At the HISS+SOC level, the (11-20) surface of BaCu2Se2 in P-3m1 (4.2 Å film) shows an electron affinity of 1.82 eV.

According to HSE, a neutral native Ba interstitial in ordered Ba$_{0.5}$Sr$_{0.5}$Zn in P4/mmm, #123 (32-atom cell) has a density of states within about 0.4 eV of the Fermi level of 0.647 states/eV per atom.

At the mBEEF level, Ruddlesden–Popper Sn$_{2}$Ba$_{3}$O$_{7}$ shows a calculated widest gap near the Fermi level of 2.561 eV and a calculated gap between filled and empty levels of 2.561 eV.

According to HSE12s, a neutral Sc vacancy (13-fold site) in Sc6PtSn2 in P31m (27-atom cell) has a density of states within about 0.4 eV of the Fermi level of 0.777 states/eV per atom.

At the GGA-PBEsol level, a (11-20) slab of ordered Sn$_{0.5}$Ge$_{0.5}$Se$_{0.5}$Te$_{0.5}$ in R3m, #160 (4.2 Å film) shows an electron affinity of 3.94 eV.

At the r2SCAN+SOC level, the (100) surface of TiIn in Pmma (9.7 Å film) shows a work function of 4.25 eV.

According to HSE, Ba substituting for La in Sr2La2O5 in Cmce (1 in 8) (remark: doubtful: a hybrid seldom loses a moment, so this one has probably kept a false state from its start) has a calculated widest gap near the Fermi level of 4.879 eV, a calculated gap between filled and empty levels of 0.000 eV, a net spin moment of the cell of 0.000 μB and a largest spin moment on one atom of 0.001 μB.

According to r²SCAN, a (110) slab of intermetallic Zr$_{2}$MnCu in P4/mmm, #123 (6.8 Å film) has a calculated band gap of 0.00 eV.